Simulation summary

GLLB-SC run on cubic caesium silver bismuth bromide, -2.25% [111] uniaxial strain, lateral dimensions fixed (remark: doubtful) finished: electron effective mass = 0.29 m_0
RPBE run on Ge₅Si₆ [C2/c, no. 15], under 6 GPa pressure finished: density of states N(E) averaged over approximately EF ± 0.4 eV = 0.385 states/eV per atom
PET-OMAD-S (machine-learned potential) run on elemental bismuth [I4₁/amd, no. 141] finished: frequency of the lowest Γ-point optical mode (negative values denote imaginary frequencies) = 29.44 cm-1
HSEsol run on Al3AsSb2 [P3m1] finished: calculated energy gap = 0.90 eV